| formula | symmetry | functional | result |
|---|---|---|---|
| K₃Ho(PO₄)₂ | P2₁/m, no. 11 | r2SCAN | ε(0) 8.9 |
| calcium hafnium zirconium nitride Ca₃HfZr₂N₆ | C2/m, no. 12 | r2SCAN | band center of the strongest IR absorption 244 1/cm; integrated IR intensity (strongest peak) 6631 km/mol; total intensity of the IR-active modes 24665 km/mol; ωLO,max 615 1/cm |